CsLiAu₂Cl₆ (I-4m2, #119) | SevenNet-0 (machine-learned potential) | E_f -0.92 eV per atom
NbTiC₂ (R-3m, #166) | GGA-PBE | mass density 6.373 g cm⁻³ | average nearest-neighbour interatomic distance 2.198 Å | a 3.122 Å | length of lattice vector c 15.26 Å | mean Nb-site bond distance (CN = 6) 2.222 Å
TiGeS₂Se₂, 2D form | GGA-PBE (remark: doubtful) | density of states within about 0.2 eV of the Fermi energy 0.180 states/eV per atom
tetragonal barium metatitanate (P4mm, #99) | HSEsol | theoretical smallest valence-to-conduction band gap at the same k-point 3.583 eV; vs lab value: smallest direct gap = 3.05 eV (298 K, optical absorption)
PdAu₃Sn₂ (C2/m, #12), (001) biaxial strain, ε = +1.5% | GGA-PBE | volume 21.2 Å³ per atom
GeSnS₂Se₂, 2D form | GLLB-SC | theoretical smallest valence-to-conduction band gap at the same k-point 1.182 eV
CoPd₂Pt (P2/m, #10) | GGA-PBEsol | magnetization M 0.72 μB per atom
Hf4CN3 (Pm-3m), -0.5% biaxial strain in the (001) plane | PET-MAD-S 1.6 (machine-learned potential) | E(ε) − E(0) 1.185 meV atom⁻¹ | mean biaxial stress (tension positive) -3.245 GPa
Sn₃Se₄Te₂ (P-3m1, #164), (0001) biaxial strain, ε = -2% | PBE+D3(BJ) (remark: doubtful: the k-mesh, or the interpolation on it, may be too coarse) | density of states within about 0.2 eV of the Fermi energy 0.286 states/eV per atom
GaB3Sb4 (Amm2) | rev-vdW-DF2 (remark: doubtful: so small a gap may close between the k-points) | theoretical VBM–CBM gap 0.02 eV
L12 Pt₃Zn | WC+SOC | density of states within about 0.2 eV of the Fermi energy 0.899 states/eV per atom | Fermi-surface average of vF 3.682 10⁵ m/s
lithium bismuthate (R-3, #148) | GGA-PBEsol | volume 12.4 Å³ per atom